Calculated properties

Within r2SCAN+rVV10//rev-vdW-DF2, the formation of Co(CH$_{2}$CHCH)(CO)$_{3}$* and H* from Co(CH$_{2}$CHCH$_{2}$)(CO)$_{3}$* on the Co/Si-terminated CoSi(100) slab with CH$_{2}$CHCH$_{2}$ preadsorbed at a surface density of 2.6 nm⁻² (simulation cell of 1.56 nm² in the surface plane) (remark: the same calculation in rev-vdW-DF2 missed its lab check on clean surfaces' barriers; the slab's lower magnetic state isn't used) is found to have an E$_{TS}$ − E$_{IS}$, with the adsorbed reactant as initial state of 0.73 eV and a transition-state energy relative to that on the clean surface, both referenced to the gas phase of 0.56 eV.